Computed values

compound & symmetry & case & method & remark & result \\
\hline
gas-phase dissociative electron attachment e⁻ + SnF4(NMe3) → SnF3(NMe3)⁻ (as loosely held pieces) + F & - & - & B2GP-PLYP-D3(BJ)//ωB97X-D3(BJ) & not checked against measurements & thermochemical threshold energy at 0 K 1.58 eV \\
HfO$_{2}$ (amorphous, 6.7 surface OH per nm²) & - & I atom (bonded to Hf; accepting an H bond from O; one of 3 alike) of intact adsorbed HfI4, coverage = 0.84/nm2 & PBEsol ΔSCF on r2SCAN+rVV10 geometries & its lab check passed, but had no case like this; one small patch, and a learned potential made the glass & core-level I 3d5/2 binding energy (from the vacuum level of the adsorbate-free surface, calibrated to one measured line) 623.50 eV \\
hexagonal CW & - & at the r2SCAN equilibrium geometry & PBEsol & - & ballistic conductance per area (across the (0001) plane) 0.244 ×10¹⁵ S/m²; ballistic conductance per area (across the (10-10) plane) 0.300 ×10¹⁵ S/m²; ballistic conductance per area (across the (11-20) plane) 0.300 ×10¹⁵ S/m²; ballistic conductance per area (across the (10-11) plane) 0.303 ×10¹⁵ S/m² \\
amorphous In-Ga mixed oxide with a molar In-to-Ga ratio of 2:1 & - & O atom (bonded to 4 In at 2.17 to 2.47 Å), undefected host, quenched structure no. 1 & r2SCAN & such values missed their lab check; a learned potential made the glass & quadrupole coupling C_Q of ¹⁷O -2.08 MHz; field-gradient asymmetry η 0.45 \\
gas-phase ligand-exchange pathway from Rh(CH$_{2}$CHCH$_{2}$)$_{3}$ + SiH$_{3}$N(CH$_{3}$)$_{2}$ to Rh(CH$_{2}$CHCH$_{2}$)$_{2}$(N(CH$_{3}$)$_{2}$) + SiH$_{3}$CH$_{2}$CHCH$_{2}$ & - & - & PBE0-D3(BJ)//ωB97X-D3(BJ) & not checked against measurements & reaction enthalpy at 298 K 121.8 kJ/mol \\
the Σ75 (7-51)[11-2] symmetric tilt grain boundary in fcc Au & - & - & LAK + Landauer transport & the same calculation in r2SCAN missed its lab check; may include another fault beside the boundary; a lower structure may exist; may depend on the cell's size; the boundary is a wide layer; the boundary changed form in its last relaxation & specific resistance 0.0640 fΩ m²; mean electron reflection probability 5.43 %; Landauer conductance per area 0.8482 ×10¹⁵ S/m² \\
amorphous In-Ga-Zn oxide (In:Ga:Zn = 3:2:1) & - & O atom (bonded to 3 In; to 2 In and 1 Ga without the defect; 1.79 Å from the defect) at an O vacancy (charge +2; the missing O was bonded to 2 In and 1 Ga; nearest metals In at 2.0 Å, In at 2.4 Å, Ga at 2.6 Å, Ga at 3.0 Å and Ga at 3.4 Å) & r2SCAN & such values missed their lab check; a learned potential made the glass & quadrupole coupling C_Q of ¹⁷O 3.62 MHz; field-gradient asymmetry η 0.69 \\
a-InGaZnO (In:Ga:Zn = 4:1:1) & - & In atom (bonded to 6 O; 3.04 Å from the defect) at interstitial H (charge -1; as H on metal; nearest metals Zn at 1.6 Å, In at 1.8 Å, In at 3.0 Å, Ga at 3.2 Å and In at 3.2 Å) & r2SCAN & such values missed their lab check, which had only other elements; a learned potential made the glass; usually not the lowest form at this charge & quadrupole coupling C_Q of ¹¹⁵In 108 MHz; field-gradient asymmetry η 0.35 \\
InGaZnO$_{4}$ (amorphous, 6.9 surface OH per nm²) & - & F atom (no bond to the surface; accepting an H bond from O) of reacted NF3 (split into FNO (with O from the slab, with no bond to the surface), F (on Ga and Zn) and F (on Ga)), coverage = 0.86/nm2 & r2SCAN on r2SCAN+rVV10 geometries & one small patch, and a learned potential made the glass; the surface is metastable, as it has a lower form; other products may be lower & Bader charge of F (ground state) -0.50 e \\
SnMe(NMe2)3 adsorbed on bare Cu(111) & - & intact molecule, surface coverage 0.67 nm^-2 & r2SCAN+rVV10 & at best metastable, as a reacted form is lower in r2SCAN+rVV10 & net Bader charge on the adsorbate -0.34 e; work function change on adsorption -1.03 eV \\
an adlayer of atomic N on Al-terminated Al3Ta(110) & - & 1.4 nm² cell & r2SCAN+rVV10//rev-vdW-DF2 & not checked against measurements; the surface itself rearranges; at best metastable in rev-vdW-DF2; may be too high, as it was run without spin; may be far too high, as forms that rebuild the surface were set aside & mean formation energy per adsorbate (11.5 per nm², against N2(g)) -1.03 eV \\
diamond-cubic Ge & Fd$\bar{3}$m & $\mathrm{Ge_{i}}$ defect, overall spin moment 0 μB when the defect charge is +2, 1 μB when it is +1 & HISS & one charge is never the lowest (negative U); one vibration describes it poorly; from an extrapolated curve; such values missed their lab check & Huang Rhys factor (charge +1, from the geometry of charge +2) 57 \\
H at an interstitial site in amorphous In-Zn oxide (In:Zn = 1:5 at. ratio) & - & Zn–H–In bridge in charge state -1, Zn–H 1.71 Å, H–In 1.90 Å, min. H···O separation 2.39 Å & r2SCAN & a learned potential made the glass; this method's wavenumbers just missed their lab check & highest harmonic wavenumber of H 1435 cm-1; Bader charge of H -0.43 e \\
F/NH-terminated a-Si$_{3}$N$_{4}$ (4.3 F/nm², 4.3 NH/nm²) & - & etch step (*N)SiF3 + HF(g) → *NH + SiF4(g) (HF breaking the last Si-N back bond; once the site has reacted with 2 HF), at the silicon atom originally bound to fluorine at 1.57, 1.58 and 1.58 Å and to nitrogen at 1.67 Å, with the 1.67 Å bond being cleaved, 1.16 nm² slab model & r2SCAN+rVV10 & not checked against measurements; its edge-sharing tetrahedra may be unusually reactive; one patch of a glass that a learned potential made; one site of one small amorphous model; the surface is metastable, as it has a lower form & reaction energy (from the separated reactants to the separated products) -0.46 eV; reaction energy (from the separated reactants to the adsorbed products, before desorption) -0.80 eV; desorption energy of the gaseous product 0.35 eV \\
SiH$_{3}$Cl(ads) on Si$_{0.5}$Ge$_{0.5}$(100)-(2×1)-H, with two H per dimer, one on each atom & - & intact molecule, surface coverage 0.82 nm^-2 & RPBE-D3//r2SCAN+rVV10 & not checked against measurements; one random arrangement of the alloy & adsorption energy (negative if bound) -0.26 eV \\
decomposition of surface-bound CH$_{3}$CH$_{2}$OH to surface-bound CH$_{3}$CHOH and H on Mo(110) with 1.8 coadsorbed CH$_{2}$CHCHCH$_{2}$ per nm² & - & slab area 1.12 × 10⁻¹⁴ cm² per cell & harmonic transition-state theory on RPBE//rev-vdW-DF2 & - & log10 of the forward rate constant in s⁻¹ (200 °C) 5.7; log10 of the forward rate constant in s⁻¹ (300 °C) 6.9; log10 of the forward rate constant in s⁻¹ (400 °C) 7.8; log10 of the backward rate constant in s⁻¹ (300 °C, per site at unit coverages) 4.6 \\
C3≡Si• center with its central Si replaced by N near the polar-face 4H-SiC/SiO$_{2}$ interface & - & at a depth of 0.8 Å in 4H-SiC, measured from interface 1 between its Si face (0001) and SiO$_{2}$ & HSE06 & one site in one model & net spin moment (charge state -1) 1 μB; length of the N atom's shortest bond, to C (charge state -1) 1.504 Å; intrinsic atomic orbital (IAO) charge of the N atom (charge state -1) -0.34 e; largest Hirshfeld spin of one atom, on N (charge state -1) 0.52 μB \\
monoclinic O$_{2}$Zr & - & $\mathrm{v_{Zr}}$ defect, charge -3, spin 1/2, about C1 symmetry, nucleus: Zr with 7 O at 1.92 to 2.32 Å, 2.12 Å from the atom with the most spin & PBEsol on HSE06 geometries & this charge is never the stable one; the isotropic part lacks core polarization & axial ⁹¹Zr hyperfine coupling b (A∥ = a + 2b) -1.75 MHz \\
clean Ru(0001) surface & - & reaction [C2H3O2]* + Hf(NO3)4 → NO3* + [C2H3O2]Hf(NO3)3* at a full inhibitor layer of acetic acid (bound by AcOH → C2H3O2* + ½ H2; 7.6 per nm²), 1.57 nm² of surface per supercell & optB88-vdW//r2SCAN+rVV10 & not checked against measurements; a product has no bond to the surface, and might desorb & reaction energy (from the separated reactants to the adsorbed products) -1.34 eV \\
bilayer of α-In2Se3-type Ga2S3 (fourfold side up) on α-In2Se3-type Ga2S3 (fourfold side down) in AbBcA BcAaB stacking & - & stacking listed bottom to top, anions in uppercase & LDA & not checked against measurements & interlayer spacing between the facing atomic planes 2.911 Å; interlayer shear mode of rigid layers 18.4 cm-1; interlayer breathing mode of rigid layers 27.7 cm-1 \\
Ca2Zn3Sn6 & Cmcm & r2SCAN structure, axes c < a < b & LAK & - & product ρλ of resistivity and mean free path (constant mean free path, along a) 29.6 ×10⁻¹⁶ Ω m²; product ρλ of resistivity and mean free path (constant mean free path, along b) 47.2 ×10⁻¹⁶ Ω m²; product ρλ of resistivity and mean free path (constant mean free path, along c) 28.5 ×10⁻¹⁶ Ω m²; product ρλ of resistivity and mean free path (constant mean free path, from the conductivity's mean over directions) 33.3 ×10⁻¹⁶ Ω m² \\
Si–Ge bond oxidation in Si(SiH$_{3}$)$_{2}$(OH)-GeH$_{3}$ (SiGe model cluster) by aqueous HO$_{2}$⁻ & - & 1 M etchant, +3 explicit H2O, multi-step oxidation & PBE0-D3(BJ)/SMD//B3LYP-D4 & this method missed its lab check; the change with temperature is unreliable; ωB97M-V's barriers for Ge and SiGe are far above those from measured etch rates & log10 of the Eyring rate per bond in s⁻¹ (80 °C, 1 mol/L of etchant) 7.6 \\
a-SiO$_{2}$ terminated by OH at an areal density of 4.1 nm⁻² & - & band of the bend of CH bonded to two C and Hf (the 5th highest in wavenumber of 5 such; 3 modes per cell) at the reacting site before the step O-H* + O-Hf(C5H5)(NMe2)2* → (O)2Hf(C5H5)(NMe2)* + HNMe2 (earlier: HfCp(NMe2)3 binds at O-H and loses NMe2 as HNMe2), computational cell 1.5 nm² in area & PBEsol & not checked against measurements; one small patch, and a learned potential made the glass & infrared intensity (per cell, field normal to the surface) 80 km/mol \\
Ir(EtCp)(cod) adsorbed on Ir(111) & - & cod: 1,5-cyclooctadiene & detailed balance with unit sticking on optB88-vdW//rev-vdW-DF2 & the same calculation in rev-vdW-DF2 missed its lab check on binding energies & log10 of the desorption rate constant in s⁻¹ (200 °C) 3.2; log10 of the desorption rate constant in s⁻¹ (300 °C) 5.8; log10 of the desorption rate constant in s⁻¹ (400 °C) 7.5 \\
HfZrO4 & Cmmm & interstitial W, in the growth that favours it most, with chemical potentials relative to the elements of 0 eV for W & r2SCAN with HSE06 band edges & a lower state may be missing; not checked against measurements & formation energy with Fermi level at valence band top (charge -3) 19.82 eV; formation energy with Fermi level at valence band top (charge -4) 24.46 eV \\
gas-phase dissociative electron attachment e⁻ + GeH2(tBu) → GeH(tBu)⁻ + H & - & - & PBE0-D3(BJ)//ωB97X-D3(BJ) & not checked against measurements & thermochemical threshold energy at 0 K 1.41 eV \\
gas-phase dissociative electron attachment e⁻ + MeSH → SMe⁻ + H & - & parent molecule: methanethiol & ωB97M-V//ωB97X-D3(BJ) & not checked against measurements & thermochemical threshold energy at 0 K 1.86 eV \\
gas-phase silylation Ir(acac)(CO)2 + SiH4 → Ir(SiH3)(CO)2 + Hacac & - & Hacac: acetylacetone (enol), acac: acetylacetonate & transition-state theory with Eckart tunneling on PW6B95-D3(BJ)//ωB97X-D3(BJ) & not checked against measurements & log10 of the rate constant in cm³ molecule⁻¹ s⁻¹ (100 °C, high-pressure limit) -28.9; log10 of the rate constant in cm³ molecule⁻¹ s⁻¹ (200 °C, high-pressure limit) -25.3; log10 of the rate constant in cm³ molecule⁻¹ s⁻¹ (300 °C, high-pressure limit) -23.0; log10 of the rate constant in cm³ molecule⁻¹ s⁻¹ (400 °C, high-pressure limit) -21.4 \\
bare (10$\bar{1}$0) face of AlN & - & surface Al atom (bonded to 3 N, and to O of the adsorbate; 0.1 Å above the adsorbate-free surface's top heavy atom) beside reacted MoO2Cl2 (split into ClMoO2 (on Al and N) and Cl (on Al)), coverage = 1.08/nm2 & r2SCAN on r2SCAN+rVV10 geometries & other products may be lower & Bader charge of Al (ground state) 2.43 e; Bader charge of Al (with the core hole, counting its charge) 2.76 e \\
gaseous Nb(NtBu)(NEt2)2 & - & name: (tert-butylimido)bis(diethylamido)niobium & B2GP-PLYP-D3(BJ)//ωB97X-D3(BJ) & not checked against measurements & vertical ionization energy 5.74 eV; adiabatic ionization energy (the cation is rearranged) 5.26 eV; vertical electron affinity 0.28 eV; adiabatic electron affinity 0.41 eV; anion vertical detachment energy 0.41 eV \\
an In dangling bond (backed by two P and one O) near the interface of Al2O3 on In-terminated InP(001) & - & 0.4 Å into the InP from interface 1, the upper cation-terminated (001) face of InP against Al2O3 & HSE06 & one site in one model; one charge is only metastable; this method failed its lab check on Si and SiC & transition level above valence band of InP (0/-1) 1.44 eV; transition level below conduction band of InP (0/-1) -0.12 eV; transition level above valence band of amorphous Al2O3 (0/-1) 3.16 eV; transition level below conduction band of amorphous Al2O3 (0/-1) 2.28 eV \\
methylated silica glass (SiCOH) with equal numbers of methyl groups and Si atoms (simulation cell Si$_{22}$C$_{22}$O$_{33}$H$_{66}$) & - & one Ar atom, most stable site in a single supercell, center 2.22 Å from the nearest unperturbed host atom, shortest guest–host distance d(Ar–H) = 2.74 Å, static & r2SCAN+rVV10 & the glass is a bond-switching model & Bader charge of Ar -0.01 e; largest displacement of an atom of the glass 0.65 Å; strain energy of the glass 0.05 eV \\